According to r2SCAN meta-GGA, YTaN2 (space group Pnma) has a magnetization M of 0.00 Bohr magnetons per atom.
At the r2SCAN meta-GGA level, La3Pb (space group Pm-3m) (remark: the magnetic order is undecided) shows a magnetization M of 0.28 Bohr magnetons per atom.
According to r2SCAN meta-GGA, Na3Sn (space group I4/mmm) has a magnetization M of 0.00 Bohr magnetons per atom.
According to r2SCAN meta-GGA, Ti4ZnN2 (space group Cmcm) has a magnetization M of 0.00 Bohr magnetons per atom.
According to r2SCAN meta-GGA, Y2Ge2O7 (space group P21/c) has a magnetization M of 0.00 Bohr magnetons per atom.
At the DFT (PBEsol) level, cubic perovskite BaNbO3 (space group Pm-3m) shows a magnetization M of 0.00 Bohr magnetons per atom.
According to r2SCAN meta-GGA, wolframite InTaO4 (space group P2/c) has a magnetization M of 0.00 Bohr magnetons per atom.
At the DFT (PBEsol) level, Ti3V2Ge3 (space group P63/mcm) shows a magnetization M of 0.00 Bohr magnetons per atom.
At the r2SCAN meta-GGA level, ordered Mg0.5Hg0.5Se (space group I-42d) shows a magnetization M of 0.00 Bohr magnetons per atom.
According to r2SCAN meta-GGA, Mn2Fe3Al4 (space group P-3m1) has a magnetization M of 1.49 Bohr magnetons per atom.
At the r2SCAN meta-GGA level, CuGePSe (space group R3m) shows a magnetization M of 0.00 Bohr magnetons per atom.
According to r2SCAN meta-GGA, VSi (space group P213) has a magnetization M of 0.00 Bohr magnetons per atom.
At the r2SCAN meta-GGA level, La3Ni4P4 (space group Immm) shows a magnetization M of 0.00 Bohr magnetons per atom.
According to r2SCAN meta-GGA, bcc copper has a magnetization M of 0.00 Bohr magnetons per atom.
According to r2SCAN meta-GGA, Co6InGe (space group P4/mmm) has a magnetization M of 1.18 Bohr magnetons per atom.
At the r2SCAN meta-GGA level, Ba2CuScO4 (space group P4/mmm) shows a magnetization M of 0.00 Bohr magnetons per atom.
At the r2SCAN meta-GGA level, BaIn6Sn (space group P4/mmm) shows a magnetization M of 0.00 Bohr magnetons per atom.
At the r2SCAN meta-GGA level, TiP (space group P63/mmc) shows a magnetization M of 0.00 Bohr magnetons per atom.
According to r2SCAN meta-GGA, CdZn7Se8 (space group F-43m) has a magnetization M of 0.00 Bohr magnetons per atom.
According to r2SCAN meta-GGA, InGaTe3 (space group Cc) has a magnetization M of 0.00 Bohr magnetons per atom.
At the r2SCAN meta-GGA level, KBaHg6 (space group Amm2) shows a magnetization M of 0.00 Bohr magnetons per atom.
At the r2SCAN meta-GGA level, Y4CoSe3 (space group P2/c) shows a magnetization M of 0.00 Bohr magnetons per atom.
At the r²SCAN+rVV10 level, BeGeAs2 (space group I-42d) shows a magnetization M of 0.00 Bohr magnetons per atom.
At the r2SCAN meta-GGA level, AcNi5Si3 (space group Cmcm) shows a magnetization M of 0.00 Bohr magnetons per atom.